DFT results

* disordered RuO₂ layer on Ru(0001), with 3.8 OH per nm² (a model of ruthenium's native oxide), reaction O-[C3H9Si]* + Ru(EtCp)2 → O-Ru(EtCp)* + [C3H9Si]EtCp (Ru(EtCp)2 = bis(ethylcyclopentadienyl)ruthenium) at a full inhibitor layer of (dimethylamino)trimethylsilane (bound by SiMe3(NMe2) + H* → SiC3H9* + C2H7N; 2.5 per nm²), less one molecule per cell,, 1.57 nm² cell, gas at 10 Pa: transition-state theory on r²SCAN+rVV10 (remark: not checked against measurements; a structure isn't fully relaxed; from a constrained structure, not a true saddle; one patch of a glass that a learned potential made; other bonds change too; with estimated vibrations) log10(A / s⁻¹) for the reaction from the adsorbed state at 250 °C 13.5, base-10 logarithm of the unimolecular rate constant from the adsorbed state in s⁻¹ at 250 °C -21.9
* methylated amorphous SiO2 (a model of SiOCH), with 2.8 Si-CH3 and 1.4 OH per nm², reaction O-[C3H9Si]* + Cu(dmap)2 → O-Cu(dmap)* + [C3H9Si]dmap (Cu(dmap)2 = bis(1-dimethylamino-2-propoxo)copper) at a full inhibitor layer of (dimethylamino)trimethylsilane (bound by SiMe3(NMe2) + H* → SiC3H9* + C2H7N; 0.7 per nm²), 1.45 nm² cell, gas at 10 Pa: transition-state theory on r²SCAN+rVV10 (remark: not checked against measurements; one patch of a glass that a learned potential made; the slab may have a lower form; with estimated vibrations) log10(A / s⁻¹) for the reaction from the adsorbed state at 250 °C 12.3, base-10 logarithm of the unimolecular rate constant from the adsorbed state in s⁻¹ at 250 °C -2.0
* clean Ru(0001) surface, reaction Hf(NMe2)4 → C8H23HfN4* + H* (by C-H scission; Hf(NMe2)4 = tetrakis(dimethylamido)hafnium) at a full inhibitor layer of (dimethylamino)dimethyl(octyl)silane (bound by SiMe2(nOct)(NMe2) → SiC12H28N* + ½ H2; 1.9 per nm²), 1.57 nm² cell, gas at 10 Pa: transition-state theory on r²SCAN+rVV10 (remark: not checked against measurements; may include the layer's own decomposition; with estimated vibrations) log10(A / s⁻¹) for the reaction from the adsorbed state at 250 °C 8.6
* clean W(110) surface, reaction HfCl4 → HfCl3* + Cl* at a full inhibitor layer of hexanethiol (bound by HexSH → C6H13S* + ½ H2; 6.1 per nm²), less one molecule per cell,, 1.48 nm² cell, gas at 10 Pa: transition-state theory on r²SCAN+rVV10 (remark: not checked against measurements; from a constrained structure, not a true saddle; the inhibitors move aside, over an unknown barrier; the reference layer relaxed to a lower form; the top may be a constrained point on the way into the layer; the top of the way in, as none of the reaction's own was located; with estimated vibrations) log10(A / s⁻¹) for the reaction from the adsorbed state at 250 °C 11.6
* amorphous Al2O3 with 7.2 OH per nm², reaction O-[C3H9Si]* + ZnEt2 → O-ZnEt* + [C3H9Si]Et (ZnEt2 = diethylzinc) at a full inhibitor layer of (dimethylamino)trimethylsilane (bound by SiMe3(NMe2) + H* → SiC3H9* + C2H7N; 2.7 per nm²), 1.11 nm² cell, gas at 10 Pa: transition-state theory on r²SCAN+rVV10 (remark: not checked against measurements; one patch of a glass that a learned potential made; the slab has a lower form; with estimated vibrations) log10(A / s⁻¹) for the reaction from the adsorbed state at 250 °C 12.1, base-10 logarithm of the unimolecular rate constant from the adsorbed state in s⁻¹ at 250 °C -5.7
* amorphous WO3 with 4.1 OH per nm² (a model of tungsten's native oxide), carrying the product of O-H* + Ru(dmbd)(CO)3 → O-Ru(CO)3(dmbd·H)*, reaction Ru(CO)3(dmbd·H)* + H2 → RuH(CO)3(dmbd·H)* + H* (with that H on an atom that held the fragment), 1.46 nm² cell, gas at 10 Pa: transition-state theory on r²SCAN+rVV10 (remark: not checked against measurements; an unconfirmed saddle; one patch of a glass that a learned potential made; with estimated vibrations) log10(A / s⁻¹) for the reaction from the adsorbed state at 250 °C 12.1, base-10 logarithm of the unimolecular rate constant from the adsorbed state in s⁻¹ at 250 °C 0.0
* bare Cu(110), reaction MoO2Cl2 → MoO2Cl* + Cl* at a full inhibitor layer of aniline (bound by aniline → C6H6N* + ½ H2; 3.7 per nm²), 1.08 nm² cell, gas at 10 Pa: transition-state theory on r²SCAN+rVV10 (remark: not checked against measurements; an inhibitor lifts off the surface, over an unknown barrier; from a constrained structure, not a true saddle; includes a rearrangement of the surface; the inhibitors move aside, over an unknown barrier; the top may be a constrained point on the way into the layer; with estimated vibrations) log10(A / s⁻¹) for the reaction from the adsorbed state at 400 °C 12.2, base-10 logarithm of the unimolecular rate constant from the adsorbed state in s⁻¹ at 400 °C 2.5
* bare TiN(100), reaction [C6H6N]* + Ru(chd)(CO)3 → [C6H6N]Ru(chd)(CO)2* + CO (Ru(chd)(CO)3 = tricarbonyl(1,3-cyclohexadiene)ruthenium) at a full inhibitor layer of aniline (bound by aniline → C6H6N* + ½ H2; 4.5 per nm²), 1.78 nm² cell, gas at 10 Pa: transition-state theory on r²SCAN+rVV10 (remark: not checked against measurements; from a constrained structure, not a true saddle; with estimated vibrations) log10(A / s⁻¹) for the reaction from the adsorbed state at 250 °C 11.3, base-10 logarithm of the unimolecular rate constant from the adsorbed state in s⁻¹ at 250 °C -34.1
* amorphous MoO₃ with 4.1 × 10¹⁴ OH/cm² (model of Mo native oxide), reaction MoCl5 → MoCl4* + Cl* at a full inhibitor layer of acetic acid (bound by AcOH + OH* → C2H3O2* + H2O; 4.1 per nm²), less one molecule per cell,, 1.46 nm² cell, gas at 10 Pa: transition-state theory on r²SCAN+rVV10 (remark: not checked against measurements; from a constrained structure, not a true saddle; may be too low, as electrons probably enter the slab's coarsely sampled conduction band; one patch of a glass that a learned potential made; the reference layer relaxed to a lower form; with estimated vibrations) log10(A / s⁻¹) for the reaction from the adsorbed state at 400 °C 13.2, base-10 logarithm of the unimolecular rate constant from the adsorbed state in s⁻¹ at 400 °C 10.8
* clean Mo(110) surface, reaction MoO2Cl2 → MoO2Cl* + Cl* at a full inhibitor layer of pyridine (bound by pyridine → C5H4N* + ½ H2; 4.6 per nm²), 1.54 nm² cell, gas at 10 Pa: transition-state theory on r²SCAN+rVV10 (remark: not checked against measurements; the adsorbed precursor is ionized, so this holds only at about one per cell; with estimated vibrations) log10(A / s⁻¹) for the reaction from the adsorbed state at 400 °C 11.5, base-10 logarithm of the unimolecular rate constant from the adsorbed state in s⁻¹ at 400 °C 5.0
* amorphous HfO2 with 6.7 OH per nm², reaction O-H* + Hf(NEtMe)4 → O-Hf(NEtMe)3* + HNEtMe (Hf(NEtMe)4 = tetrakis(ethylmethylamido)hafnium) at a full inhibitor layer of ethanol (bound by EtOH + OH* → C2H5O* + H2O; 5.9 per nm²), 1.19 nm² cell, gas at 10 Pa: transition-state theory on r²SCAN+rVV10 (remark: not checked against measurements; a lower path may exist; crowded by its periodic images; from a constrained structure, not a true saddle; one patch of a glass that a learned potential made; with estimated vibrations) log10(A / s⁻¹) for the reaction from the adsorbed state at 250 °C 9.4, base-10 logarithm of the unimolecular rate constant from the adsorbed state in s⁻¹ at 250 °C -40.1
* Si₀.₅Ge₀.₅(100) surface with each dimer's Si bearing OH and its Ge bearing H, on alternate sides of the dimer row, reaction Ge-H* + MoCl5 → Ge-MoCl4* + HCl, 1.22 nm² cell, gas at 10 Pa: transition-state theory on r²SCAN+rVV10 (remark: this method missed its lab check on sticking probabilities; a higher saddle may lie on the way; an unconfirmed saddle; one random arrangement of the alloy; with estimated vibrations) log10(A / s⁻¹) for the reaction from the adsorbed state at 250 °C 13.3, base-10 logarithm of the unimolecular rate constant from the adsorbed state in s⁻¹ at 250 °C 5.4